Relaxed structures from a DFT study of interstitial H near the interface of amorphous HfO2 on monolayer WS2

They can include metastable forms and reference structures, such as a clean host or a free molecule. Learned potentials proposed many of the starting structures, and made any amorphous part.

A periodic cell (H9Hf46O96S32W16, charge -1), relaxed in r2SCAN+rVV10:
199
Lattice="12.6808 0 0 0 10.9819 0 0 0 19.6542" pbc="T T T"
S 1.32 1.437 1.516
S 4.475 1.44 1.522
S 7.645 1.438 1.501
S 10.835 1.445 1.527
S 2.896 4.178 1.545
S 6.06 4.178 1.51
S 9.252 4.164 1.514
S 12.424 4.17 1.518
S 1.327 6.92 1.511
S 4.466 6.941 1.539
S 7.646 6.921 1.492
S 10.836 6.909 1.482
S 2.912 9.683 1.512
S 6.061 9.683 1.527
S 9.249 9.698 1.506
S 12.432 9.676 1.479
W 10.847 8.748 3.034
W 2.895 0.523 3.089
W 6.067 0.525 3.083
W 9.234 0.532 3.07
W 12.416 0.507 3.07
W 1.315 3.258 3.102
W 4.489 3.265 3.092
W 7.652 3.268 3.066
W 10.836 3.272 3.093
W 2.902 6.013 3.098
W 6.069 6.014 3.071
W 9.239 6.011 3.051
W 12.419 6.009 3.07
W 1.323 8.755 3.063
W 4.487 8.765 3.094
W 7.651 8.754 3.055
S 1.29 1.414 4.638
S 7.65 1.444 4.642
S 10.816 1.423 4.646
S 6.081 4.191 4.638
S 9.234 4.194 4.635
S 1.315 6.932 4.647
S 7.66 6.931 4.622
S 10.816 6.927 4.605
S 9.252 9.647 4.581
S 12.417 9.647 4.61
S 2.893 9.669 4.648
S 4.486 1.432 4.655
S 2.913 4.179 4.667
S 12.414 4.195 4.657
S 4.498 6.931 4.654
S 6.086 9.671 4.65
H 8.894 10.113 6.731
O 2.469 1.896 7.07
H 11.21 7.371 7.128
H 9.066 3.383 7.184
O 11.943 10.645 7.336
O 12.116 2.511 7.441
O 12.125 7.46 7.421
O 9.172 10.75 7.395
H 6.364 5.39 7.513
Hf 10.738 1.166 7.606
O 1.632 4.704 7.572
O 6.713 6.294 7.626
O 3.63 6.673 7.629
O 4.41 9.656 7.6
O 5.38 3.876 7.764
O 8.995 2.772 7.938
O 1.913 9.69 7.878
Hf 3.154 0.367 8.117
O 5.184 1.067 8.176
Hf 3.652 4.777 8.211
Hf 1.187 2.775 8.305
O 11.059 4.948 8.4
O 7.478 9.01 8.526
Hf 12.668 9.242 8.469
Hf 0.158 5.766 8.596
Hf 6.59 2.552 8.692
Hf 3.298 8.25 8.705
Hf 5.857 10.225 8.951
O 1.307 7.493 9.09
O 7.468 0.675 9.292
Hf 7.178 7.099 9.321
O 1.417 1.041 9.37
O 3.067 3.161 9.395
O 10.69 8.809 9.435
Hf 9.057 10.031 9.444
O 10.467 0.675 9.488
O 9.083 6.367 9.466
O 7.491 4.3 9.592
Hf 9.62 4.357 9.652
O 5.248 8.017 9.66
O 0.756 4.206 9.921
O 3.753 10.492 9.894
O 3.616 5.484 10.115
O 0.514 9.715 10.399
O 12.203 6.462 10.469
O 5.931 2.494 10.564
O 11.168 3.11 10.561
O 3.034 8.109 10.892
O 8.443 8.489 10.852
Hf 10.214 7.284 10.961
O 6.074 10.386 10.967
O 8.578 2.625 11.093
O 6.509 6.183 11.103
Hf 0.882 7.883 11.197
Hf 1.192 0.635 11.307
Hf 2.78 3.801 11.294
Hf 10.31 1.531 11.369
H 3.031 1.691 11.416
O 10.293 5.26 11.409
Hf 4.556 6.735 11.387
O 8.886 10.898 11.35
Hf 7.115 1.063 11.517
Hf 6.822 4.146 11.573
Hf 12.256 4.54 11.658
Hf 4.155 10.016 11.792
O 1.093 2.659 12.021
O 1.469 5.454 12.024
O 11.617 8.226 12.141
O 4.816 4.4 12.204
O 12.019 0.693 12.267
O 2.195 10.319 12.437
O 5.264 8.457 12.499
Hf 8.213 9.285 12.761
O 4.701 0.476 13.005
O 9.246 7.376 13.003
O 6.799 2.487 13.095
O 8.18 4.686 13.063
O 1.49 7.943 13.069
O 3.708 6.532 13.276
O 7.293 10.951 13.341
O 9.804 1.699 13.36
O 12.062 3.678 13.532
O 9.921 9.805 13.549
O 2.75 3.89 13.615
O 12.201 6.235 13.789
Hf 1.734 6.099 14.02
Hf 11.029 7.95 14.077
Hf 11.129 0.327 14.198
Hf 1.163 2.693 14.17
O 5.989 5.939 14.225
Hf 8.524 3.028 14.319
Hf 4.568 4.449 14.395
Hf 8.026 6.287 14.417
Hf 5.023 7.746 14.376
O 7.17 8.317 14.431
Hf 1.613 9.505 14.367
Hf 5.892 0.88 14.488
O 1.629 0.611 14.605
O 12.244 9.575 14.588
O 3.551 9.12 14.847
O 4.757 2.501 15.126
O 9.964 6.221 15.187
O 0.898 4.557 15.34
Hf 11.5 4.821 15.255
O 12.383 1.78 15.416
O 1.387 7.564 15.419
O 7.808 4.55 15.546
O 3.343 5.69 15.528
O 7.505 1.823 15.588
O 10.122 3.286 15.584
O 5.692 10.279 15.71
O 10.144 0.545 15.875
O 9.883 8.748 15.944
O 2.234 2.617 16.127
O 5.202 7.773 16.405
O 11.971 6.566 16.505
O 7.814 6.946 16.522
O 5.275 4.492 16.629
Hf 7.068 8.905 16.625
O 1.633 9.718 16.628
Hf 1.253 0.761 16.713
Hf 3.873 9.529 16.861
Hf 11.189 2.117 17.101
Hf 4.219 2.494 17.096
O 11.821 4.106 17.227
Hf 10.148 7.15 17.161
O 8.04 10.538 17.239
O 3.326 0.553 17.288
Hf 1.223 4 17.324
Hf 0.82 7.759 17.269
Hf 7.168 5.08 17.353
Hf 10.236 10.205 17.426
O 12.053 0.152 17.457
Hf 7.723 1.58 17.544
Hf 3.783 5.996 17.458
O 3.033 7.941 17.827
O 5.772 1.587 17.936
O 1.619 5.944 17.881
O 11.582 8.509 17.985
O 0.551 2.23 18.055
O 3.236 4.008 18.094
O 7.795 3.459 18.203
O 5.624 9.422 18.178
O 9.718 1.291 18.263
O 9.153 5.675 18.259
O 8.923 8.516 18.321
H 9.533 4.878 18.645
O 5.643 6.108 18.553
H 5.829 10.29 18.559
H 5.801 6.959 18.981
H 8.783 8.307 19.249

A periodic cell (H9Hf46O96S32W16, charge +1), relaxed in HSE06+D3(BJ):
199
Lattice="12.6808 0 0 0 10.9819 0 0 0 19.6542" pbc="T T T"
S 1.317 1.407 1.521
S 4.475 1.411 1.522
S 7.646 1.407 1.505
S 10.836 1.414 1.535
S 2.896 4.146 1.541
S 6.061 4.146 1.514
S 9.254 4.139 1.518
S 12.422 4.141 1.519
S 1.324 6.893 1.508
S 4.468 6.912 1.535
S 7.65 6.896 1.499
S 10.834 6.883 1.492
S 2.91 9.656 1.512
S 6.062 9.653 1.529
S 9.244 9.661 1.517
S 12.429 9.652 1.488
W 9.238 5.982 3.046
W 1.323 8.726 3.05
W 10.846 8.72 3.03
W 2.896 0.494 3.077
W 6.065 0.496 3.071
W 9.232 0.5 3.061
W 12.419 0.48 3.067
W 1.315 3.23 3.087
W 4.487 3.236 3.078
W 7.654 3.238 3.055
W 10.835 3.244 3.081
W 2.9 5.982 3.077
W 6.07 5.983 3.058
W 12.42 5.98 3.056
W 4.485 8.737 3.077
W 7.647 8.723 3.052
S 1.301 1.391 4.62
S 4.484 1.406 4.629
S 7.648 1.415 4.615
S 10.814 1.396 4.618
S 2.91 4.154 4.635
S 6.079 4.16 4.611
S 9.234 4.163 4.612
S 12.416 4.169 4.626
S 1.318 6.902 4.614
S 4.495 6.9 4.617
S 7.657 6.899 4.601
S 10.82 6.898 4.584
S 2.893 9.64 4.621
S 6.078 9.643 4.625
S 9.25 9.618 4.564
S 12.421 9.618 4.588
H 9 10.114 6.682
H 11.352 7.388 6.926
H 9.009 3.391 7.141
O 2.453 1.962 7.207
O 11.912 10.637 7.313
O 12.074 2.553 7.355
H 6.314 5.436 7.425
O 12.187 7.473 7.396
O 9.156 10.77 7.366
Hf 10.737 1.177 7.538
O 1.589 4.734 7.631
O 6.695 6.314 7.569
O 3.625 6.63 7.566
O 5.336 3.879 7.759
O 8.946 2.815 7.916
O 4.31 9.746 7.859
O 1.915 9.708 7.989
Hf 3.606 4.748 8.216
Hf 3.078 0.457 8.302
O 5.152 1.072 8.261
Hf 1.07 2.82 8.331
O 11.065 4.952 8.404
Hf 12.663 9.256 8.443
O 7.535 9 8.504
Hf 6.565 2.595 8.648
Hf 0.13 5.807 8.594
Hf 3.279 8.155 8.68
Hf 5.952 10.223 8.891
O 1.32 7.471 9.133
O 7.479 0.677 9.271
O 1.073 1.097 9.321
Hf 7.191 7.074 9.261
O 10.449 0.726 9.444
O 9.095 6.411 9.425
O 10.691 8.833 9.423
Hf 9.099 10.058 9.409
O 3.025 3.204 9.52
O 7.467 4.367 9.558
Hf 9.595 4.389 9.618
O 5.273 8.055 9.636
O 0.73 4.232 10.028
O 3.615 5.62 10.078
O 3.159 0.089 10.306
O 12.154 6.522 10.447
O 0.461 9.659 10.395
O 5.947 2.547 10.527
O 11.14 3.204 10.591
O 5.735 10.627 10.833
Hf 10.19 7.342 10.94
O 3.079 8.245 10.868
O 8.434 8.541 10.858
O 8.575 2.665 11.028
O 6.541 6.221 11.079
Hf 1.167 0.487 11.206
Hf 0.868 7.867 11.228
Hf 10.324 1.576 11.316
Hf 2.755 4.041 11.324
O 8.875 10.928 11.329
Hf 7.13 1.09 11.411
O 10.224 5.331 11.399
Hf 4.634 6.8 11.388
Hf 6.824 4.175 11.54
Hf 12.161 4.693 11.662
Hf 3.995 9.989 11.764
O 1.469 5.574 11.975
O 1.801 2.29 12.088
O 11.622 8.237 12.132
O 12.042 0.764 12.202
O 4.828 4.473 12.162
O 5.285 8.525 12.465
O 2.108 10.249 12.518
Hf 8.243 9.303 12.766
O 6.814 2.442 13.038
O 8.164 4.693 13.045
O 9.262 7.412 13.001
O 1.5 7.919 13.088
O 7.033 10.874 13.141
O 4.35 0.456 13.253
O 9.794 1.704 13.291
O 3.759 6.588 13.264
O 12.317 3.605 13.37
O 9.929 9.841 13.539
O 2.764 4.069 13.606
H 3.501 0.625 13.711
O 12.185 6.179 13.698
Hf 1.775 6.101 14.029
Hf 11.166 0.378 14.14
Hf 1.333 2.639 14.138
Hf 11.044 7.975 14.065
O 6.027 5.992 14.216
Hf 8.557 3.057 14.271
Hf 4.605 4.538 14.418
Hf 8.068 6.305 14.418
Hf 5.08 7.816 14.366
O 7.216 8.345 14.427
Hf 1.617 9.457 14.421
Hf 5.986 0.923 14.512
O 12.265 9.63 14.522
O 1.858 0.585 14.652
O 3.575 9.102 14.875
O 4.787 2.52 15.067
Hf 11.571 4.814 15.211
O 10.016 6.221 15.157
O 12.49 1.723 15.326
O 0.942 4.565 15.325
O 10.214 3.286 15.431
O 1.345 7.553 15.422
O 7.564 1.803 15.536
O 7.85 4.551 15.523
O 3.384 5.761 15.535
O 5.757 10.309 15.674
O 10.205 0.559 15.827
O 9.991 8.73 15.901
O 2.293 2.636 16.096
O 5.259 7.822 16.4
O 12.002 6.511 16.516
O 7.863 6.952 16.497
O 5.303 4.507 16.574
Hf 7.095 8.911 16.648
Hf 1.331 0.75 16.715
O 1.661 9.696 16.654
Hf 3.906 9.515 16.881
Hf 11.261 2.081 17.036
Hf 4.263 2.503 17.068
Hf 10.192 7.134 17.146
O 11.854 4.06 17.162
O 8.11 10.545 17.176
O 3.374 0.559 17.284
Hf 1.252 4.001 17.302
Hf 7.22 5.081 17.34
Hf 0.843 7.732 17.298
O 12.103 0.144 17.412
Hf 10.295 10.198 17.373
Hf 7.788 1.576 17.525
Hf 3.811 5.987 17.48
O 3.065 7.923 17.822
O 5.83 1.593 17.864
O 1.654 5.926 17.893
O 0.6 2.217 18.003
O 11.627 8.484 17.965
O 3.275 4.001 18.062
O 9.782 1.297 18.201
O 7.847 3.451 18.151
O 9.178 5.671 18.238
O 5.659 9.495 18.162
O 8.974 8.535 18.271
O 5.682 6.047 18.53
H 5.832 10.375 18.517
H 9.542 4.899 18.677
H 5.84 6.728 19.187
H 8.86 8.424 19.217

A periodic cell (H9Hf46O96S32W16, net moment 1 μB), relaxed in HSE06+D3(BJ):
199
Lattice="12.6808 0 0 0 10.9819 0 0 0 19.6542" pbc="T T T"
S 1.342 1.394 1.526
S 4.499 1.399 1.526
S 7.667 1.395 1.504
S 10.862 1.399 1.546
S 2.922 4.132 1.543
S 6.086 4.131 1.517
S 9.282 4.126 1.518
S 12.448 4.124 1.523
S 1.349 6.879 1.51
S 4.491 6.904 1.538
S 7.675 6.881 1.501
S 10.861 6.867 1.495
S 2.937 9.644 1.515
S 6.088 9.645 1.529
S 9.272 9.641 1.524
S 12.461 9.638 1.486
W 9.262 5.963 3.045
W 1.347 8.712 3.048
W 7.66 8.708 3.05
W 10.887 8.705 3.028
W 2.919 0.483 3.075
W 6.088 0.482 3.07
W 9.244 0.489 3.06
W 12.448 0.455 3.067
W 1.344 3.217 3.088
W 4.508 3.224 3.077
W 7.683 3.228 3.052
W 10.854 3.236 3.082
W 2.924 5.966 3.074
W 6.092 5.969 3.055
W 12.445 5.964 3.054
W 4.516 8.73 3.074
S 1.325 1.376 4.614
S 4.508 1.394 4.623
S 7.667 1.406 4.611
S 10.835 1.38 4.615
S 2.938 4.144 4.634
S 6.106 4.147 4.603
S 9.257 4.15 4.611
S 12.443 4.155 4.62
S 1.345 6.887 4.606
S 4.52 6.889 4.608
S 7.682 6.883 4.592
S 10.847 6.883 4.577
S 2.921 9.627 4.613
S 6.103 9.634 4.623
S 9.276 9.599 4.553
S 12.453 9.602 4.587
H 8.995 10.117 6.654
H 11.434 7.395 6.815
H 8.969 3.392 7.125
O 2.449 1.977 7.224
O 11.916 10.649 7.324
O 12.055 2.563 7.385
H 6.302 5.446 7.402
O 12.203 7.479 7.391
O 9.151 10.752 7.36
Hf 10.725 1.178 7.499
O 1.577 4.738 7.644
O 6.675 6.32 7.58
O 3.618 6.63 7.577
O 5.33 3.88 7.767
O 8.914 2.831 7.913
O 4.304 9.748 7.868
O 1.911 9.712 8.001
Hf 3.598 4.748 8.209
Hf 3.073 0.462 8.302
O 5.146 1.077 8.268
Hf 1.06 2.825 8.34
O 11.06 4.956 8.414
Hf 12.659 9.26 8.44
O 7.524 9 8.511
Hf 6.564 2.601 8.643
Hf 0.121 5.817 8.588
Hf 3.273 8.158 8.684
Hf 5.946 10.228 8.89
O 1.315 7.472 9.143
O 7.473 0.679 9.269
O 1.072 1.101 9.329
Hf 7.182 7.075 9.264
O 10.425 0.742 9.421
O 9.087 6.414 9.426
O 10.688 8.839 9.427
Hf 9.095 10.062 9.397
O 3.022 3.21 9.527
O 7.456 4.379 9.565
Hf 9.585 4.391 9.615
O 5.263 8.055 9.644
O 0.731 4.234 10.044
O 3.606 5.624 10.08
O 3.157 0.093 10.308
O 12.144 6.526 10.445
O 0.456 9.662 10.399
O 5.946 2.549 10.527
O 11.133 3.211 10.593
O 5.733 10.629 10.834
Hf 10.181 7.348 10.938
O 3.071 8.249 10.874
O 8.429 8.544 10.86
O 8.57 2.668 11.019
O 6.536 6.227 11.088
Hf 1.163 0.488 11.209
Hf 0.86 7.868 11.231
Hf 10.317 1.576 11.3
Hf 2.736 4.051 11.32
O 8.869 10.93 11.324
Hf 7.126 1.093 11.408
O 10.213 5.336 11.4
Hf 4.627 6.801 11.39
Hf 6.815 4.178 11.542
Hf 12.149 4.701 11.663
Hf 3.991 9.991 11.764
O 1.456 5.591 11.979
O 1.796 2.291 12.094
O 11.614 8.239 12.133
O 12.033 0.767 12.193
O 4.821 4.479 12.164
O 5.28 8.53 12.467
O 2.107 10.254 12.523
Hf 8.234 9.306 12.765
O 6.811 2.444 13.038
O 8.158 4.695 13.046
O 9.255 7.416 13.004
O 1.492 7.928 13.092
O 7.029 10.88 13.144
O 4.349 0.457 13.253
O 9.787 1.711 13.28
O 3.75 6.595 13.266
O 12.312 3.614 13.37
O 9.921 9.847 13.536
O 2.752 4.081 13.606
H 3.5 0.631 13.707
O 12.177 6.188 13.706
Hf 1.766 6.111 14.034
Hf 11.156 0.387 14.135
Hf 1.326 2.647 14.14
Hf 11.033 7.982 14.068
O 6.019 5.999 14.212
Hf 8.549 3.059 14.274
Hf 4.595 4.547 14.421
Hf 8.06 6.309 14.42
Hf 5.074 7.822 14.369
O 7.21 8.348 14.428
Hf 1.608 9.464 14.426
Hf 5.982 0.925 14.519
O 12.257 9.639 14.515
O 1.849 0.591 14.652
O 3.566 9.106 14.879
O 4.776 2.522 15.059
Hf 11.562 4.822 15.217
O 10.009 6.226 15.16
O 12.48 1.73 15.32
O 0.933 4.574 15.33
O 10.209 3.291 15.426
O 1.327 7.561 15.427
O 7.558 1.806 15.542
O 7.841 4.554 15.521
O 3.375 5.774 15.535
O 5.747 10.309 15.677
O 10.197 0.562 15.819
O 9.986 8.732 15.898
O 2.281 2.643 16.094
O 5.251 7.822 16.398
O 11.991 6.513 16.528
O 7.858 6.952 16.496
O 5.293 4.513 16.559
Hf 1.322 0.756 16.714
Hf 7.088 8.907 16.662
O 1.652 9.703 16.654
Hf 3.901 9.524 16.885
Hf 11.251 2.084 17.036
Hf 4.253 2.513 17.064
O 11.845 4.062 17.161
Hf 10.183 7.142 17.155
O 8.1 10.549 17.162
O 3.366 0.565 17.275
Hf 1.243 4.008 17.307
Hf 7.217 5.082 17.345
Hf 0.834 7.74 17.306
O 12.095 0.149 17.4
Hf 10.285 10.205 17.374
Hf 7.773 1.573 17.539
Hf 3.804 5.996 17.484
O 3.053 7.93 17.813
O 5.816 1.607 17.852
O 1.647 5.933 17.888
O 0.588 2.22 17.996
O 11.614 8.496 17.959
O 7.849 3.45 18.138
O 3.265 4.01 18.053
O 9.775 1.292 18.19
O 9.167 5.673 18.232
O 5.65 9.472 18.165
O 8.957 8.544 18.266
O 5.676 6.032 18.52
H 5.827 10.306 18.611
H 9.522 4.937 18.737
H 8.851 8.476 19.219
H 5.81 6.595 19.287

A periodic cell (H9Hf46O96S32W16, charge -1), relaxed in HSE06+D3(BJ):
199
Lattice="12.6808 0 0 0 10.9819 0 0 0 19.6542" pbc="T T T"
S 1.288 1.423 1.537
S 4.449 1.427 1.541
S 7.62 1.424 1.531
S 6.032 4.163 1.536
S 9.221 4.153 1.539
S 12.392 4.157 1.539
S 1.295 6.905 1.526
S 7.617 6.91 1.52
S 10.804 6.898 1.51
S 2.883 9.669 1.526
S 6.035 9.668 1.545
S 9.215 9.683 1.54
S 12.397 9.667 1.503
S 10.804 1.431 1.554
S 2.868 4.162 1.558
S 4.441 6.924 1.556
W 10.816 8.736 3.049
W 2.866 0.509 3.091
W 6.039 0.508 3.09
W 9.206 0.519 3.087
W 12.389 0.496 3.083
W 1.287 3.245 3.105
W 4.457 3.252 3.098
W 7.622 3.254 3.08
W 10.806 3.26 3.101
W 2.872 5.998 3.097
W 6.039 6 3.083
W 9.208 5.999 3.065
W 12.389 5.995 3.077
W 1.293 8.741 3.063
W 7.619 8.739 3.07
W 4.458 8.751 3.095
S 1.271 1.405 4.637
S 4.455 1.417 4.644
S 7.617 1.429 4.64
S 10.794 1.416 4.642
S 6.046 4.175 4.636
S 9.205 4.181 4.633
S 12.389 4.182 4.648
S 1.288 6.92 4.633
S 4.462 6.918 4.645
S 7.629 6.917 4.623
S 10.789 6.913 4.602
S 9.221 9.632 4.586
S 12.393 9.634 4.604
S 2.863 9.653 4.63
S 6.051 9.655 4.643
S 2.878 4.169 4.654
H 9.028 10.139 6.708
O 2.514 2.022 7.135
H 11.183 7.329 7.104
H 9.068 3.421 7.173
O 11.894 10.669 7.291
O 12.093 7.454 7.382
O 9.157 10.805 7.385
O 12.147 2.529 7.516
H 6.343 5.423 7.51
O 4.421 9.673 7.47
Hf 10.74 1.218 7.617
O 6.753 6.297 7.601
O 1.652 4.739 7.665
O 3.667 6.66 7.716
O 5.348 3.901 7.824
O 1.878 9.707 7.762
O 9.009 2.815 7.924
Hf 3.142 0.375 8.019
O 5.165 1.09 8.171
Hf 3.644 4.792 8.336
Hf 1.203 2.812 8.413
O 11.021 5.013 8.388
Hf 12.637 9.246 8.38
O 7.484 9.022 8.531
Hf 0.14 5.794 8.618
Hf 3.27 8.325 8.646
Hf 6.575 2.574 8.699
Hf 5.825 10.231 8.894
O 1.285 7.547 9.056
O 7.458 0.689 9.277
O 1.466 1.02 9.337
Hf 7.184 7.105 9.299
O 10.665 8.839 9.395
Hf 9.039 10.073 9.425
O 10.462 0.718 9.492
O 9.078 6.414 9.471
O 3.01 3.236 9.606
O 7.498 4.325 9.594
Hf 9.619 4.406 9.646
O 5.274 8.062 9.623
O 3.751 10.325 9.701
O 0.59 4.239 9.927
O 3.706 5.518 10.244
O 0.442 9.756 10.299
O 12.234 6.551 10.491
O 5.936 2.524 10.563
O 11.116 3.182 10.635
O 3.006 8.167 10.818
Hf 10.222 7.358 10.937
O 8.445 8.531 10.867
O 5.932 10.522 10.908
O 8.56 2.647 11.096
O 6.487 6.203 11.101
H 3.075 0.89 11.239
Hf 0.891 8.007 11.188
Hf 1.174 0.553 11.261
Hf 4.597 6.963 11.342
O 8.876 10.922 11.345
Hf 10.298 1.566 11.379
O 10.282 5.351 11.396
Hf 7.114 1.07 11.494
Hf 2.941 3.971 11.489
Hf 6.841 4.155 11.586
Hf 12.212 4.658 11.675
Hf 4.025 10.214 11.723
O 1.512 5.374 12.034
O 1.566 2.432 12.106
O 11.623 8.286 12.14
O 12.024 0.763 12.266
O 4.887 4.242 12.335
O 2.016 10.124 12.411
O 5.166 8.604 12.523
Hf 8.251 9.302 12.78
O 9.267 7.399 13.013
O 4.593 0.534 13.078
O 6.84 2.45 13.097
O 8.184 4.687 13.078
O 1.479 7.84 13.067
O 3.761 6.52 13.216
O 7.221 10.915 13.283
O 9.799 1.693 13.359
O 12.217 3.61 13.45
O 9.943 9.82 13.56
O 2.793 3.974 13.72
O 12.178 6.163 13.705
Hf 1.784 6.057 14.026
Hf 11.048 7.945 14.064
Hf 11.164 0.344 14.181
Hf 1.267 2.623 14.166
Hf 8.527 3.02 14.326
O 6.018 5.975 14.25
Hf 8.051 6.297 14.428
Hf 5.021 7.774 14.354
O 7.183 8.323 14.418
Hf 1.603 9.427 14.378
Hf 5.887 0.881 14.471
Hf 4.638 4.475 14.474
O 1.676 0.533 14.636
O 12.251 9.575 14.572
O 3.533 9.078 14.892
O 4.795 2.506 15.174
Hf 11.546 4.787 15.216
O 9.995 6.198 15.176
O 0.926 4.54 15.348
O 12.429 1.749 15.391
O 1.349 7.525 15.409
O 10.169 3.278 15.523
O 3.399 5.772 15.533
O 7.522 1.807 15.592
O 7.818 4.551 15.553
O 5.694 10.28 15.699
O 10.176 0.537 15.861
O 9.961 8.718 15.925
O 2.256 2.574 16.13
O 5.224 7.797 16.4
O 11.989 6.506 16.499
O 7.843 6.96 16.525
O 5.29 4.511 16.645
Hf 7.045 8.91 16.611
Hf 1.274 0.712 16.714
O 1.639 9.667 16.663
Hf 3.873 9.491 16.881
Hf 11.218 2.083 17.076
Hf 4.229 2.443 17.122
O 11.837 4.061 17.202
Hf 10.184 7.123 17.151
O 8.067 10.511 17.226
O 3.332 0.524 17.316
Hf 1.23 3.965 17.317
Hf 0.834 7.711 17.278
O 12.068 0.126 17.45
Hf 7.196 5.082 17.363
Hf 10.263 10.179 17.396
Hf 7.743 1.558 17.544
Hf 3.796 5.968 17.481
O 3.047 7.9 17.846
O 1.637 5.899 17.894
O 5.795 1.56 17.959
O 0.564 2.194 18.039
O 11.638 8.458 17.974
O 3.249 3.973 18.083
O 9.737 1.28 18.238
O 7.804 3.444 18.184
O 5.632 9.445 18.18
O 9.172 5.661 18.261
O 9.024 8.516 18.333
H 5.818 10.326 18.528
H 9.544 4.862 18.641
O 5.662 6.094 18.565
H 5.82 6.91 19.045
H 8.941 8.363 19.273
